Computed values

When the reaction CH2N(CH2)CHCH* → CH2NCH2* + C2H2* on Ni-terminated δ-Ni2Si(100) (axes b < a < c) is calculated with RPBE//rev-vdW-DF2, the transition-state energy relative to the adsorbed reactant is 0.91 eV.
When dissociation of adsorbed SiCl₂F₂ into SiClF₂* and Cl* on Si-terminated NbSi₂(10-12) is calculated with RPBE//rev-vdW-DF2 (remark: the reactant is unbound in this method, so this means little), the transition-state energy relative to the adsorbed reactant is 0.67 eV.